Calculated properties

When the gas-phase dissociative electron attachment e⁻ + EtCOMe → CH3CH2C(O)CH2 + H⁻ (parent molecule: 2-butanone) is calculated with B2GP-PLYP-D3(BJ)//ωB97X-D3(BJ) (remark: not checked against measurements), the thermochemical threshold energy at 0 K is 3.52 eV.

When the gas-phase dissociative ionization e⁻ + SnMeF2 → SnMeF⁺ + F + 2 e⁻ is calculated with ωB97M-V//ωB97X-D3(BJ) (remark: not checked against measurements), the thermochemical threshold energy at 0 K is 12.23 eV.

When the gas-phase ion-pair formation e⁻ + AlCl3(NCMe) → AlCl3⁻ + MeCN⁺ + e⁻ (NCMe: acetonitrile) is calculated with r²SCAN-D4//ωB97X-D3(BJ) (remark: not checked against measurements), the thermochemical threshold energy at 0 K is 11.48 eV.

We ran ωB97M-V//ωB97X-D3(BJ) on the gas-phase dissociative ionization e⁻ + BHMe → BMe⁺ + H + 2 e⁻ (remark: not checked against measurements) and found that its thermochemical threshold energy at 0 K is 11.84 eV.

When the gas-phase dissociative electron attachment e⁻ + Ni(CO)3(OH2) → Ni(CO)3⁻ + H2O is calculated with PBE0-D3(BJ)//ωB97X-D3(BJ) (remark: not checked against measurements), the thermochemical threshold energy at 0 K is -1.01 eV.

When the gas-phase ion-pair formation e⁻ + Rh(chd) → Rh⁻ + chd⁺ + e⁻ (chd: 1,3-cyclohexadiene) is calculated with r²SCAN-D4//ωB97X-D3(BJ) (remark: not checked against measurements; an atom's spin-orbit lowering may be too small), the thermochemical threshold energy at 0 K is 8.90 eV.

We ran CCSD(T)//ωB97X-D3(BJ) on the gas-phase dissociative electron attachment e⁻ + SiF2(OMe) → SiF(OMe)⁻ + F (remark: not checked against measurements) and found that its thermochemical threshold energy at 0 K is 4.54 eV.

We ran CCSD(T)//ωB97X-D3(BJ) on the gas-phase dissociative electron attachment e⁻ + Me2S → CH3SCH2 + H⁻ (parent molecule: dimethyl sulfide) (remark: not checked against measurements) and found that its thermochemical threshold energy at 0 K is 3.25 eV.

When the gas-phase ion-pair formation e⁻ + TeMe(SH) → TeMe⁺ + SH⁻ + e⁻ is calculated with CCSD(T)//ωB97X-D3(BJ) (remark: not checked against measurements), the thermochemical threshold energy at 0 K is 8.25 eV.

We ran PBE0-D3(BJ)//ωB97X-D3(BJ) on the gas-phase electron-impact dissociative ionization e + Al2Cl6 → AlCl3⁺ + AlCl3 + 2e (remark: not checked against measurements) and found that its thermochemical threshold energy at 0 K is 12.60 eV.

We ran PBE0-D3(BJ)//ωB97X-D3(BJ) on the dissociative attachment of a free electron to CHF2OCH3 (gas phase, products CHF2OCH2⁻ and H) (parent molecule: difluoromethyl methyl ether) (remark: not checked against measurements) and found that its thermochemical threshold energy at 0 K is 3.47 eV.

When the gas-phase dissociative electron attachment e⁻ + GaMe2Ph → GaMe2 + Ph⁻ is calculated with PBE0-D3(BJ)//ωB97X-D3(BJ) (remark: not checked against measurements), the thermochemical threshold energy at 0 K is 2.69 eV.

We ran CCSD(T)//ωB97X-D3(BJ) on the gas-phase ion-pair formation e⁻ + HfMeF3 → HfF3⁺ + CH3⁻ + e⁻ (remark: not checked against measurements) and found that its thermochemical threshold energy at 0 K is 11.39 eV.

We ran ωB97M-V//ωB97X-D3(BJ) on the gas-phase dissociative ionization e⁻ + HfEt(NMe2)2 → HfEt(NMe2) + NMe2⁺ + 2 e⁻ (remark: not checked against measurements; the spin-orbit correction may lower a closed shell slightly too much; a ground state's spin is unsure; the ion is taken intact, though it has a lower isomer) and found that its thermochemical threshold energy at 0 K is 12.59 eV.

When the gas-phase dissociative electron attachment e⁻ + styrene → C8H7 (SMILES [CH]=Cc1ccccc1) + H⁻ is calculated with CCSD(T)//ωB97X-D3(BJ) (remark: not checked against measurements), the thermochemical threshold energy at 0 K is 4.00 eV.

We ran PBE0-D3(BJ)//ωB97X-D3(BJ) on the gas-phase dissociative ionization e⁻ + SnMe2Cl2 → SnMeCl2⁺ + CH3 + 2 e⁻ (remark: not checked against measurements) and found that its thermochemical threshold energy at 0 K is 10.59 eV.